Formula & Method & Remark & Harmonic free energy of adsorption at 10 Pa (200 °C) [eV] & Harmonic free energy of adsorption at 10 Pa (300 °C) [eV] & Harmonic free energy of adsorption at 10 Pa (400 °C) [eV] \\
\hline
Al/Ru-terminated RuAl(110) with adsorbed CH3CHCH2 & rev-vdW-DF2 & this method missed its lab check on binding energies & -0.09 & 0.18 & 0.44 \\
CH3 adsorbed on the (100) facet of NiAl with Al as the terminating layer & rev-vdW-DF2 & this method missed its lab check on binding energies & -1.54 & -1.32 & -1.10 \\
SiBrI3 adsorbed on Si-terminated C49-TiSi2(021) (axes a < c < b) & optB88-vdW//rev-vdW-DF2 & the same calculation in rev-vdW-DF2 missed its lab check on binding energies; some starts fell apart, so it may be short-lived & 0.63 & 0.90 & 1.17 \\
Al(C2H5)Cl2 on Al/Cu-terminated θ-CuAl2(101) & r2SCAN+rVV10//rev-vdW-DF2 & the same calculation in rev-vdW-DF2 missed its lab check on binding energies & -0.39 & -0.13 & 0.13 \\
AlH2(CH3O) adsorbed on Al-terminated D023-ZrAl3(110) & optB88-vdW//rev-vdW-DF2 & the same calculation in rev-vdW-DF2 missed its lab check on binding energies & -1.13 & -0.86 & -0.59 \\
NiCp(NO) adsorbed on Al-terminated Ni2Al3(10-11) & optB88-vdW//rev-vdW-DF2 & the same calculation in rev-vdW-DF2 missed its lab check on binding energies; some starts fell apart, so it may be short-lived & -2.18 & -1.91 & -1.64 \\
RhCl(PF3)2 adsorbed on the Rh(100) surface & r2SCAN+rVV10//rev-vdW-DF2 & the same calculation in rev-vdW-DF2 missed its lab check on binding energies; a bond is so stretched that an adsorbate may be little more than its pieces; some starts fell apart, so it may be short-lived & -3.21 & -2.93 & -2.66 \\
C2H6* on Al/Cu-terminated η2-CuAl(001), Miller indices in the b < c < a setting & rev-vdW-DF2 & this method missed its lab check on binding energies & 0.71 & 0.89 & 1.07 \\
CH2CHCHCH2 adsorbed on the Ir(100) surface & rev-vdW-DF2 & this method missed its lab check on binding energies & -1.65 & -1.36 & -1.08 \\
Mo(N(CH3)2)4(ads) on Mo5Si3(110) (Si termination) & rev-vdW-DF2 & this method missed its lab check on binding energies; some starts fell apart, so it may be short-lived & -0.67 & -0.32 & 0.03 \\
SiCl3OCH(CH2N(CH3)2)(CH3) adsorbed on Ni/Si-terminated NiSi(010) (axes b < a < c) & rev-vdW-DF2 & this method missed its lab check on binding energies; the surface itself rearranges & 0.08 & 0.38 & 0.67 \\
surface-bound SiH3F on (210)-oriented HfSi (silicon termination, axial lengths b < c < a) & RPBE//rev-vdW-DF2 & the same calculation in rev-vdW-DF2 missed its lab check on binding energies & 0.48 & 0.73 & 0.98 \\